{"formula": "amorphous InGaZnO4 (cooled at 270 K/ps)", "case": "O atom (bonded to 1 In and 2 Ga; 3.91 Å from the defect) at an O vacancy holding one H (charge +1; as H on metal; the missing O was bonded to 2 In and 1 Ga; nearest metals Ga at 1.9 Å, In at 2.1 Å, In at 2.5 Å, Ga at 3.5 Å and In at 3.5 Å)", "xc": "HSE06 on r²SCAN geometries", "remark": "such values missed their lab check; a learned potential made the glass", "¹⁷O quadrupolar coupling constant C_Q [MHz]": 4.41}
{"formula": "amorphous In-Ga-Zn-O (In:Ga:Zn = 3:1:1)", "case": "O atom (bonded to 2 In and 2 Ga at 1.87 to 2.56 Å), defect-free, melt-quenched sample 2", "xc": "r²SCAN with semicore states", "remark": "such values missed their lab check; a learned potential made the glass", "¹⁷O quadrupolar coupling constant C_Q [MHz]": 4.43}